Simulation summary

[r2SCAN+rVV10] gaseous germanium dichloride (GeCl2), Cl atom (bonded to Ge; one of 2 alike), isolated molecule: Cl–Ge bond length = 2.18 Å
[r2SCAN+rVV10] pristine p(2×2)-reconstructed Ge(100) with buckled dimers, Cl atom (bonded to Ge of the surface) of reacted BCl3 (split into BCl2 (on Ge) and Cl (on Ge)), coverage 0.78 per nm² (remark: other products may be lower): Cl(adsorbate)-Ge(surface) bond distance = 2.20 Å, z coordinate relative to the highest non-hydrogen atom of the slab without adsorbate = 1.6 Å